SevenNet-l3i5 (machine-learned potential) gives MnFeCd in Pnma a Hill-averaged shear modulus GH of 37.59 GPa, an E_VRH of 99.03 GPa, a ν (Hill average) of 0.317, a vL (polycrystal) of 4.214 km s⁻¹, a polycrystalline transverse sound velocity of 2.180 km s⁻¹ and a Debye temperature ΘD from the average sound velocity of 290.7 K.